Computed values

compound & symmetry & system & theory & strain energy per atom [meV per atom] & tension-positive uniaxial stress [GPa] \\
\hline
Hf2SnPtS8 & P2/m & -1.6% uniaxial strain along [100] & PET-OMAD-S+D3(BJ) (machine-learned potential) & 2.080 & -2.085 \\